{"formula": "Sc6MoO12", "sg": "R-3, #148", "xc": "r2SCAN meta-GGA", "αV/3 at room temperature [×10⁻⁶ K⁻¹]": 7.8, "linear thermal expansivity α averaged over the range 300–1000 K [×10⁻⁶ K⁻¹]": 9.3, "direction-averaged linear thermal expansivity at room temperature from a full quasi-harmonic calculation [×10⁻⁶ K⁻¹]": 8.0, "Gruneisen constant at room temperature": 1.47, "thermal pressure coefficient γV at room temperature [MPa/K]": 4.1, "volumetric expansion from zero-point vibrations relative to the static lattice [% of volume]": 0.76}
{"formula": "BaMg4Mn6O15", "sg": "Im-3m", "xc": "r2SCAN+U", "mean vibrational wavenumber of the Ba sublattice [cm⁻¹]": 47, "mean vibrational wavenumber of the Mg sublattice [cm⁻¹]": 342, "mean vibrational wavenumber of the Mn sublattice [cm⁻¹]": 307, "mean vibrational wavenumber of the O sublattice [cm⁻¹]": 420}
{"formula": "monoclinic SrBiO3", "xc": "r2SCAN+SOC", "remark": "The undoped crystal's own electrons and holes change the coefficient by 10 μV/K or more up to 10¹⁸ per cm³ at 600 K and up to 10¹⁹ at 900 K, and the second set's often at heavier doping and lower temperature too. Those values, of which some even have their sign reversed, hang on the gap, and on giving electrons and holes the same relaxation time. r2SCAN usually makes a gap too narrow. HSE06 gives these bands a gap of 1.06 eV", "number density of carriers of each sign without doping at 600 K [per cm³]": 2.5e+17, "number density of carriers of each sign without doping at 900 K [per cm³]": 3.6e+18}
{"formula": "SrGa2Te4", "sg": "Cccm, #66", "case": "electrons", "xc": "r2SCAN+SOC", "remark": "The undoped crystal's own electrons and holes change the coefficient by 10 μV/K or more up to 10¹⁸ per cm³ at 600 K and up to 10¹⁹ at 900 K, and the second set's often at heavier doping and lower temperature too. Those values hang on the gap, and on giving electrons and holes the same relaxation time. r2SCAN usually makes a gap too narrow. HSE06 gives these bands a gap of 0.85 eV", "max. power factor/τ (T = 300 K) [×10¹⁰ W/(m K² s)]": 2.0, "max. power factor/τ (T = 600 K) [×10¹⁰ W/(m K² s)]": 5.4, "max. power factor/τ (T = 900 K) [×10¹⁰ W/(m K² s)]": 9.5}
{"formula": "BeGeN2", "sg": "I-42d", "case": "at 600 K", "xc": "r2SCAN meta-GGA", "κph ∥ a [W/m-K]": 29, "phonon thermal conductivity along b [W/m-K]": 29, "phonon thermal conductivity parallel to c [W/m-K]": 34}
{"formula": "Magnéli phase V4O7", "xc": "r2SCAN+U", "remark": "without LO-TO splitting", "maximum zone-center phonon frequency (no LO-TO splitting) [cm⁻¹]": 738}
{"formula": "Cu4PtO5", "sg": "P2/m, #10", "xc": "r2SCAN meta-GGA", "mean vibrational wavenumber of the Cu sublattice [cm⁻¹]": 214, "mean vibrational wavenumber of the Pt sublattice [cm⁻¹]": 156, "mean vibrational wavenumber of the O sublattice [cm⁻¹]": 470}
{"formula": "Cu2Al2TeS3", "sg": "C2, #5", "xc": "r2SCAN+SOC", "electrical conductivity per relaxation time σ/τ of the undoped material at 900 K [×10¹⁸ per Ω m s]": 0.00034}
{"formula": "mullite-type Bi2Al4O9", "case": "T/K = 300", "xc": "r2SCAN meta-GGA", "frequency below which phonons contribute 50% of κL [cm⁻¹]": 51, "frequency below which phonons contribute 90% of κL [cm⁻¹]": 267}
{"formula": "YLF (LiYF4)", "xc": "r2SCAN meta-GGA", "mean vibrational wavenumber of the Li sublattice [cm⁻¹]": 403, "mean vibrational wavenumber of the Y sublattice [cm⁻¹]": 201, "mean vibrational wavenumber of the F sublattice [cm⁻¹]": 287}
{"formula": "laurionite-type Ba(OH)Cl", "xc": "r2SCAN meta-GGA", "Fröhlich α (electrons)": 3.70, "electron polaron stabilization energy [meV]": 135, "electron polaron mass [mₑ]": 1.3, "mean longitudinal optical phonon energy [meV]": 34}
{"formula": "GaCrGeO6", "sg": "P42nm, #102", "case": "T/K = 300", "xc": "r2SCAN+U", "κph ∥ a [W/m-K]": 9.9, "phonon thermal conductivity along b [W/m-K]": 9.9, "phonon thermal conductivity parallel to c [W/m-K]": 13}